Simulation summary

We ran r2SCAN+rVV10 with HSE06 band edges on cadmium-site lithium (LiCd) in In2CdGeAs4 in #121 and found that its ε(0/−) − Ev is 0.02 eV and its Ec − ε(0/−) is 0.45 eV.
When the (010) surface of Au4Ga in Cmmm (ending in 2 Au over Ga) is calculated with r²SCAN, the azimuthally averaged tensile surface stress is 1.8 N/m.
When barium cobalt arsenate in #148 is calculated with r2SCAN+U, the magnetic moment is 0.46 Bohr magnetons per atom.
When N migration by the vacancy mechanism in GeO2 (rutile, on O's site, paired with a vacancy of O, charge +1) is calculated with CCSD(T) embedded in RPA+ (remark: this method missed its lab check), the migration energy barrier for 3D percolation is 2.59 eV.
When vacancy-assisted diffusion of substitutional chlorine on oxygen sites in rhombohedral lithium metatantalate (3+ charge state) is calculated with r²SCAN (remark: The guest and the vacancy have formal charges of one sign, so they may repel, and be kept together only by the definition), the (0 0 1) in-plane migration barrier is 1.35 eV, the max. ETS over solute jumps is 0.67 eV and the upper-bound estimate of the three-dimensional migration energy barrier is 1.41 eV.
When the Cu2SrSb2(001) surface in #129 (Cu termination above 2 Sb) is calculated with r²SCAN, the WF is 3.87 eV.
When gallium-site magnesium (MgGa) in calcium gallium sulfide in #70 (Wyckoff site 32h, x = 0.09, y = 0.3, z = 0.25, growth conditions giving the lowest defect formation energy) is calculated with r2SCAN with HSE06 band edges (remark: further charges may be stable), the formation energy E_f of the defect with charge 0 for a Fermi level at the top of the valence band is 1.58 eV and the formation energy E_f of the defect with charge -1 for a Fermi level at the top of the valence band is 2.23 eV.
We ran r2SCAN with HSE06 band edges on gallium-site vanadium in GaNdBaO4 in #19 and found that its emission FWHM at 300 K for hole capture in charge state +1 is 0.68 eV.